PET-MAD-S 1.6 (machine-learned potential) run on Ru2Pb3 (P-4c2) (remark: without LO-TO splitting) finished: highest zone-center phonon = 213 cm⁻¹
RPBE run on face-centered cubic Ru finished: density of states within about 0.2 eV of the Fermi level = 1.136 states/eV per atom, mean Fermi velocity = 6.552 10⁵ m/s, shear modulus (Hill average) = 181.7 GPa, Young's modulus (Hill average) = 450.4 GPa, elastic constant C11 = 451.4 GPa, elastic constant C12 = 207.1 GPa; vs observed: Ru (P63/mmc): Young's modulus = 410 GPa (polycrystal, as cast); Ru (hexagonal, P63/mmc): shear modulus = 170 GPa (293 K)